| compound | symmetry | functional | ΔH_f [eV atom⁻¹] |
|---|---|---|---|
| lithium metavanadate (LiVO₃) | C2/c | PBE | -2.36 |
| SnMn₂O₆ | C2/m | r2SCAN+U | -1.83 |
| ordered NaBr₁.₅Cl₀.₅ | R-3m | r2SCAN | -1.26 |
| MgLi₂F₄ | P4₁22 | r2SCAN | -3.44 |